DFT results

Na₃Ca₄(PO₄)₃(TeO₃) [P6₃, hexagonal] was studied in r2SCAN shifted to the HSE06 gap, where its lowest photon energy with direct absorption coefficient α_dir ≥ 1 μm⁻¹ equals 6.26 eV, its calculated onset energy in excess of the band gap Eg equals 0.00 eV, its lowest photon energy with direct absorption coefficient α_dir ≥ 10 μm⁻¹ equals 6.75 eV, its direct optical absorption coefficient α at λ = 589 nm equals 0.00 per μm and its ideal solar cell efficiency η (thickness L = 0.5 μm, direct absorption) equals 0.0 %.
Within r2SCAN shifted to the HSE06 gap with spin–orbit coupling, BiGa2OF7 [Imm2] is found to have a lowest photon energy with direct absorption coefficient α_dir ≥ 1 μm⁻¹ of 5.38 eV, a calculated onset energy in excess of the band gap Eg of 0.09 eV, a lowest photon energy with direct absorption coefficient α_dir ≥ 10 μm⁻¹ of 5.43 eV, a direct optical absorption coefficient α at λ = 589 nm of 0.00 per μm and an ideal solar cell efficiency η (thickness L = 0.5 μm, direct absorption) of 0.0 %.
K₃Cu₃Ta₂Se₈ [C2/c, monoclinic] was studied in r2SCAN+rVV10 shifted to the HSE06 gap, where its lowest photon energy with direct absorption coefficient α_dir ≥ 1 μm⁻¹ equals 2.91 eV, its calculated onset energy in excess of the band gap Eg equals 0.20 eV, its lowest photon energy with direct absorption coefficient α_dir ≥ 10 μm⁻¹ equals 3.05 eV, its direct optical absorption coefficient α at λ = 589 nm equals 0.00 per μm and its ideal solar cell efficiency η (thickness L = 0.5 μm, direct absorption) equals 5.5 %.
C22H24CuN14O6 [P-1] was studied in r2SCAN+rVV10 shifted to the HSE06 gap, where its lowest photon energy with direct absorption coefficient α_dir ≥ 1 μm⁻¹ equals 4.71 eV, its calculated onset energy in excess of the band gap Eg equals 0.93 eV, its lowest photon energy with direct absorption coefficient α_dir ≥ 10 μm⁻¹ equals 5.04 eV, its direct optical absorption coefficient α at λ = 589 nm equals 0.00 per μm and its ideal solar cell efficiency η (thickness L = 0.5 μm, direct absorption) equals 0.0 %.
BaV(BF₄)F₆ [Pnma, orthorhombic] was studied in r2SCAN shifted to the HSE06 gap, where its lowest photon energy with direct absorption coefficient α_dir ≥ 1 μm⁻¹ equals 4.91 eV, its calculated onset energy in excess of the band gap Eg equals 0.10 eV, its lowest photon energy with direct absorption coefficient α_dir ≥ 10 μm⁻¹ equals 5.67 eV, its direct optical absorption coefficient α at λ = 589 nm equals 0.00 per μm and its ideal solar cell efficiency η (thickness L = 0.5 μm, direct absorption) equals 0.0 %.
Within r2SCAN shifted to the HSE06 gap, AlNbO₄ [Pnc2, orthorhombic] is found to have a lowest photon energy with direct absorption coefficient α_dir ≥ 1 μm⁻¹ of 4.88 eV, a calculated onset energy in excess of the band gap Eg of 0.24 eV, a lowest photon energy with direct absorption coefficient α_dir ≥ 10 μm⁻¹ of 5.08 eV, a direct optical absorption coefficient α at λ = 589 nm of 0.00 per μm and an ideal solar cell efficiency η (thickness L = 0.5 μm, direct absorption) of 0.0 %.
Within r2SCAN shifted to the HSE06 gap, LiMgCl₃ [C2/m, monoclinic] is found to have a lowest photon energy with direct absorption coefficient α_dir ≥ 1 μm⁻¹ of 7.08 eV, a calculated onset energy in excess of the band gap Eg of 0.07 eV, a lowest photon energy with direct absorption coefficient α_dir ≥ 10 μm⁻¹ of 7.84 eV, a direct optical absorption coefficient α at λ = 589 nm of 0.00 per μm and an ideal solar cell efficiency η (thickness L = 0.5 μm, direct absorption) of 0.0 %.
Within r2SCAN+rVV10 shifted to the HSE06 gap, K₃Pm₂TbS₆ [C2/m, monoclinic] (remark: 4f levels left out) is found to have a lowest photon energy with direct absorption coefficient α_dir ≥ 1 μm⁻¹ of 3.71 eV, a calculated onset energy in excess of the band gap Eg of 0.56 eV, a lowest photon energy with direct absorption coefficient α_dir ≥ 10 μm⁻¹ of 3.81 eV, a direct optical absorption coefficient α at λ = 589 nm of 0.00 per μm and an ideal solar cell efficiency η (thickness L = 0.5 μm, direct absorption) of 0.5 %.
Within r2SCAN shifted to the HSE06 gap with spin–orbit coupling, Cs2HgI2F2 [I4/mmm] is found to have a lowest photon energy with direct absorption coefficient α_dir ≥ 1 μm⁻¹ of 3.32 eV, a calculated onset energy in excess of the band gap Eg of 0.39 eV, a lowest photon energy with direct absorption coefficient α_dir ≥ 10 μm⁻¹ of 4.03 eV, a direct optical absorption coefficient α at λ = 589 nm of 0.00 per μm and an ideal solar cell efficiency η (thickness L = 0.5 μm, direct absorption) of 2.7 %.
Ba₂ErPuO₆ [C2/m, monoclinic] was studied in r2SCAN shifted to the HSE06 gap (remark: 4f levels left out), where its lowest photon energy with direct absorption coefficient α_dir ≥ 1 μm⁻¹ equals 3.99 eV, its calculated onset energy in excess of the band gap Eg equals 0.86 eV, its lowest photon energy with direct absorption coefficient α_dir ≥ 10 μm⁻¹ equals 5.01 eV, its direct optical absorption coefficient α at λ = 589 nm equals 0.00 per μm and its ideal solar cell efficiency η (thickness L = 0.5 μm, direct absorption) equals 0.2 %.
Within r2SCAN+U shifted to the HSE06 gap, FrUBr₆ [R3̄m, rhombohedral] is found to have a lowest photon energy with direct absorption coefficient α_dir ≥ 1 μm⁻¹ of 2.82 eV, a calculated onset energy in excess of the band gap Eg of 0.08 eV, a lowest photon energy with direct absorption coefficient α_dir ≥ 10 μm⁻¹ of 3.31 eV, a direct optical absorption coefficient α at λ = 589 nm of 0.00 per μm and an ideal solar cell efficiency η (thickness L = 0.5 μm, direct absorption) of 6.7 %.
Within r2SCAN shifted to the HSE06 gap, KSb(CO₃)₂ [C2/c, monoclinic] is found to have a lowest photon energy with direct absorption coefficient α_dir ≥ 1 μm⁻¹ of 5.97 eV, a calculated onset energy in excess of the band gap Eg of 0.15 eV, a lowest photon energy with direct absorption coefficient α_dir ≥ 10 μm⁻¹ of 6.10 eV, a direct optical absorption coefficient α at λ = 589 nm of 0.00 per μm and an ideal solar cell efficiency η (thickness L = 0.5 μm, direct absorption) of 0.0 %.